Simulation summary

Within DFT (LDA), AlBN<sub>2</sub> (No. 160) is found to have a cell volume per atom of 8 Å^3/atom.

W<sub>2</sub>TeO<sub>9</sub> (No. 8) was studied in DFT (LDA) (remark: doubtful: it includes the strain energy of another functional's geometry), where its E<sub>form</sub> equals -2.0 eV atom⁻¹.

Si was studied in DFT (PBEsol), where its ν (Hill average) equals 0.232, its Vickers hardness (empirical model) equals 9.244 GPa, its isotropic aggregate V<sub>P</sub> equals 8.697 km s⁻¹, its polycrystalline transverse sound velocity equals 5.140 km s⁻¹ and its Debye temperature (elastic) equals 623.2 K. Measurements on it find a Poisson's ratio of 0.223 (isotropic aggregate from single-crystal elastic data), a Knoop hardness of 1150 kgf/mm² (diamond, 300 K), a longitudinal speed of sound of 8430 m/s, a transverse speed of sound of 5.5 km/s and a Debye temperature of 658 K (diamond).

AuGa<sub>3</sub> (No. 139) was studied in r²SCAN+SOC (remark: doubtful: it includes the strain energy of another functional's geometry), where its energy per atom referenced to the Amm2 structure equals 75.30 meV atom⁻¹.